DFT results

## Cd2GeTe4 (I-4)
an independent-particle absorption spectrum (r²SCAN, shifted to HSE06's gap) results
calculated absorption onset relative to the band gap: 0.11 eV
Δn at 589 nm: 0.222
refractive index n (λ = 589 nm): 4.01

## sulvanite-type copper tantalum telluride
HSEsol results
optical dielectric constant: 7.79
min ω_opt(Γ): 62 1/cm
highest phonon frequency at Γ with the non-analytical term correction: 234 1/cm

## Ti8Nb (I4/mmm)
r²SCAN+rVV10 results
shear modulus: 31 GPa
Young's modulus E: 86 GPa

## BiIn2Se4 (Imma)
r²SCAN+rVV10 results
V/N: 29.2 Å3/atom

## Sm5Zn (Cmcm)
DFT (r2SCAN) results
shear modulus: 19 GPa
Young's modulus E: 48 GPa

## Zn2Co3O8 (P63mc)
DFT (r2SCAN) results
V/N: 9.8 Å3/atom

## LaCuTe2 (P21/c), (11-1) surface
DFT (r2SCAN) results
surface energy: 0.30 J/m²

## TaMn3Ni12 (P4/mmm)
r²SCAN+DMFT at 600 K with a fixed double counting, paramagnetic, with an assumed rate for phonons results
dc resistivity ρ at T = 600 K (DMFT): 124 uOhm cm
thermopower at 600 K from DMFT: 26.3 uV/K

## Sn2P2S6 (P21/c)
r²SCAN+rVV10 results
magnetization M: 0.00 Bohr magnetons per atom

## PrMgTl (P-62m)
DFT (r2SCAN) results
remark: 4f moments left out
magnetization M: 0.00 Bohr magnetons per atom

## LiNi3O4 (C2/m)
hybrid DFT (HSE06) results
remark: the magnetic order is undecided
maximum magnetic moment on an individual atom: 1.68 Bohr magnetons
magnetization: 0.00 T

## CuV2O6 (P-1)
Boltzmann equation in the hybrid HSE06 results
remark: without scattering by spins
ratio of largest to smallest principal lattice thermal conductivity at room temperature from the phonon Boltzmann equation at the HSE06 level: 2.76
lowest directional lattice thermal conductivity at room temperature from the Boltzmann transport equation with HSE06: 2.36 W/mK
directionally averaged HSE06 κ_L at room temperature: 4.47 W/mK